{"compound": "BaPdAuGe2", "space_group": "Cmme, No. 67", "system": "Sr_Ba, 1 in 6", "method": "vdW-DF3-opt2", "remark": "doubtful: it includes the strain energy of another functional's geometry", "energy of substitution [eV]": 0.0}
{"compound": "zinc blende magnesium selenide", "system": "Cr_Mg, 1 in 27", "method": "DFT (PBEsol)", "energy of substitution [eV]": 3.1}
{"compound": "germanium diselenide", "space_group": "I-42d, No. 122", "system": "Ti_Ge, 1 in 16", "method": "PET-OMat-S (machine-learned potential)", "energy of substitution [eV]": -1.7}
{"compound": "Ca2PdZn4Si3", "space_group": "P-4m2, No. 115", "system": "Ag_Zn (site 1 of 3), 1 in 12", "method": "hybrid DFT (HSE06)", "energy of substitution [eV]": 0.3}
{"compound": "Nb4GaC2P", "space_group": "P-6m2, No. 187", "system": "Sn_Ga, 1 in 4", "method": "PET-OMat-S (machine-learned potential)", "energy of substitution [eV]": 0.3}
{"compound": "La2AuIn8", "space_group": "P4/mmm, No. 123", "system": "Pt_Au, 1 in 4", "method": "OFR2", "remark": "doubtful: it includes the strain energy of another functional's geometry", "energy of substitution [eV]": -1.0}
{"compound": "Ni2In3", "space_group": "P-3m1, No. 164", "system": "W_Ni, 1 in 12", "method": "DFT (PBEsol)", "remark": "doubtful", "energy of substitution [eV]": 2.9}
{"compound": "Cs3IrO4", "space_group": "I4/mmm, No. 139", "system": "N_O, 1 in 16", "method": "DFT (PBEsol)", "remark": "doubtful", "energy of substitution [eV]": 3.0}
{"compound": "Cs2GeAs2", "space_group": "Ibam, No. 72", "system": "Se_As, 1 in 12", "method": "DFT (PBEsol)", "energy of substitution [eV]": -0.5}
{"compound": "YRhH6", "space_group": "R-3m, No. 166", "system": "Er_Y, 1 in 4", "method": "DFT (PBEsol)", "energy of substitution [eV]": 0.5}
{"compound": "SrScPd2Al", "space_group": "I-4m2", "system": "Sn substituting for Al, 1 in 5", "method": "hybrid DFT (HSE06)", "energy of substitution [eV]": -0.2}
{"compound": "π-phase Mg3FeAl9Si5", "system": "Cd_Al (3-fold site), 1 in 18", "method": "DFT (r2SCAN)", "remark": "doubtful", "energy of substitution [eV]": 1.0}
{"compound": "In2Ga4P3As3", "space_group": "P1, No. 1", "system": "Mg_In (next to 2 As and 2 P), 1 in 4", "method": "hybrid DFT (HSE06)", "remark": "doubtful: it includes the strain energy of another functional's geometry", "energy of substitution [eV]": 0.2}
{"compound": "NbNi2Al", "space_group": "P63/mmc, No. 194", "system": "Ga_Al, 1 in 8", "method": "DFT (r2SCAN)", "energy of substitution [eV]": 0.3}
{"compound": "InAl2P2As", "space_group": "P63mc", "system": "Ge substituting for As, 1 in 8", "method": "SCAN+rVV10", "remark": "doubtful: it includes the strain energy of another functional's geometry", "energy of substitution [eV]": 1.2}
{"compound": "Mn5Si3-type Zr5Si3", "space_group": "P63/mcm", "system": "Au substituting for Zr (8-fold site), 1 in 20", "method": "hybrid DFT (HSE06)", "energy of substitution [eV]": 2.0}
{"compound": "Zr2Al2Si2C5", "space_group": "R-3m, No. 166", "system": "Ge_C (4-fold site), 1 in 15", "method": "MACE-MPA-0 (machine-learned potential)", "energy of substitution [eV]": 2.9}
{"compound": "Ba3Ta2O8", "space_group": "R-3m, No. 166", "system": "W_Ta, 1 in 4", "method": "DFT (r2SCAN)", "energy of substitution [eV]": 3.9}
{"compound": "In2Al2PSb3", "space_group": "P1, No. 1", "system": "Si_Sb (site 1 of 3), 1 in 12", "method": "hybrid DFT (HSE06)", "energy of substitution [eV]": 1.6}
{"compound": "A15 Mo3Pt", "space_group": "Pm-3n, No. 223", "system": "Li_Mo, 1 in 24", "method": "DFT (PBEsol)", "energy of substitution [eV]": 0.8}
{"compound": "FeCo3Ga2", "space_group": "P4/mmm, No. 123", "system": "Mn_Fe, 1 in 4", "method": "hybrid DFT (HSE06)", "remark": "doubtful: it includes the strain energy of another functional's geometry", "energy of substitution [eV]": -0.1}
{"compound": "MgSnZn2O4", "space_group": "Cm", "system": "Au substituting for Zn (site 2 of 2), 1 in 8", "method": "PET-OMat-S (machine-learned potential)", "remark": "doubtful: it relaxed to a cell whose proportions differ from the given one's by over 8%", "energy of substitution [eV]": 2.0}
{"compound": "Ca2PdAu3In2", "space_group": "P3m1, No. 156", "system": "Ba_Ca (14-fold site), 1 in 8", "method": "MS-B86bl", "remark": "doubtful: it includes the strain energy of another functional's geometry", "energy of substitution [eV]": 0.8}
{"compound": "bcc sodium", "system": "Bi_Na, 1 in 32", "method": "r2SCAN+SOC", "energy of substitution [eV]": -1.3}
{"compound": "D022 TaAl3", "space_group": "I4/mmm", "system": "Hg substituting for Al (site 1 of 2), 1 in 27", "method": "SevenNet-l3i5 (machine-learned potential)", "energy of substitution [eV]": 1.4}
{"compound": "Nb2WCo9", "space_group": "P4/mmm", "system": "Mo substituting for Nb, 1 in 8", "method": "r2SCAN+SOC", "remark": "doubtful: it includes the strain energy of another functional's geometry", "energy of substitution [eV]": 0.8}
{"compound": "RhNiAl2", "space_group": "P4/mmm, No. 123", "system": "Si_Al (site 1 of 2), 1 in 12", "method": "MACE-MPA-0 (machine-learned potential)", "energy of substitution [eV]": 0.7}
{"compound": "Mg4Pd3", "space_group": "R-3, No. 148", "system": "Cu_Pd, 1 in 12", "method": "DFT (r2SCAN)", "energy of substitution [eV]": 1.3}
{"compound": "Sc2Cu4Ga3Al", "space_group": "P-4m2, No. 115", "system": "Ge_Al, 1 in 4", "method": "MACE-MPA-0 (machine-learned potential)", "energy of substitution [eV]": 0.2}
{"compound": "BaSr2S3", "space_group": "Immm, No. 71", "system": "Sc_Sr, 1 in 10", "method": "r2SCAN+SOC", "remark": "doubtful: it includes the strain energy of another functional's geometry", "energy of substitution [eV]": 1.8}
{"compound": "gallium(II) sulfide", "space_group": "R-3m, No. 166", "system": "Co_Ga, 1 in 14", "method": "r2SCAN+D3(BJ)", "energy of substitution [eV]": 1.5}
{"compound": "L12 Ni3Ge", "system": "Rh_Ge, 1 in 8", "method": "hybrid DFT (HSE06)", "energy of substitution [eV]": 2.6}